First-principles data

Compound & Space group & Case & Method & Remark & Result \\
\hline
Hf2NbVN4 & Cm & (010) surface, 6.2 Å film & rMS-RPBEl & - & D(E) averaged from about 0.2 eV below to about 0.2 eV above EF 0.385 states/eV per atom \\
BaMnP2S8 & P-3 & (11-20) surface, 8.7 Å film & DFT-HSE06 & doubtful: the gap is so narrow that the bands may be crossed or inverted & calculated VBM–CBM gap 0.12 eV \\